Calculated properties

## LiMg2BC2 in P42/mnm
PBE results
net magnetic moment μ: 0.00 μB/atom

## RbCd4S4Cl in P3m1
r2SCAN results
ΔHf: -1.04 eV per atom

## MgFeBeH₆ in P4/n, tetragonal
r2SCAN results
net magnetic moment μ: 0.00 μB/atom

## Mn₂CrBrCl₅ in Pmn2₁, orthorhombic
a study of an altermagnet's splitting in HSE06 (with r2SCAN+U+rVV10's k-mesh correction) results
average altermagnetic splitting ⟨ΔE⟩ from HSE06: 0.145 eV

## full-Heusler Ni₂HfSn in Fm3̄m, cubic
r2SCAN results
ρ_calc: 11.40 g/cm³
formation energy with respect to competing phases: 71 meV per atom
E_coh: 5.21 eV per atom
density of states at the Fermi level: 0.47 per eV per atom
experimental value: density 11.35 g/cm³ (AlCu2Mn type, powder, X-ray density)

## LaBi₂I₄Br in P2₁/m, monoclinic
r2SCAN+rVV10 results
net magnetic moment μ: 0.00 μB/atom

## Zr₂PTe₂ in R3̄m, rhombohedral
PBE results
net magnetic moment μ: 0.00 μB/atom

## Sr₂LuNbO₆ double perovskite
HSE06 results
theoretical direct band gap: 4.95 eV
ρ_calc: 6.52 g/cm³
formation energy with respect to competing phases: -29 meV per atom

## SrHfN₂ in P4/nmm, tetragonal
HSE06 results
theoretical energy band gap: 2.60 eV

## La₂S in P3̄m1, trigonal
PBE results
max. atomic moment: 0.21 μ_B
magnetisation μ0M: 0.00 T
absolute DOS spin polarization at EF: 0.0 %
E(lowest non-FM order) − E(FM): -13 meV per magnetic atom

## CoPtO₃ in C2/m, monoclinic
r2SCAN+U results
net magnetic moment μ: 0.00 μB/atom

## Na4SrAs2 in R-3m
HSE06 results
theoretical direct band gap: 1.16 eV